According to r²SCAN+rVV10, cubic-phase TaN (100) surface, bare before adsorption, with 20.8 × 10¹⁴ F atoms/cm² adsorbed (0.77 nm² slab cell) (remark: a rebuilt layer, which a real surface needn't reach; from a provisional projection; r2SCAN+rVV10's magnetism here may be an artefact; the slab may be too thin; the starting surface has a lower form) has a mean ICOHP of the intact Ta–N back bonds before modification, for surface Ta bonded to 1 F of the added atoms of -3.91 eV and an average Ta-N back-bond ICOHP after surface modification (unbroken bonds, surface Ta with 1 added F) of -4.06 eV.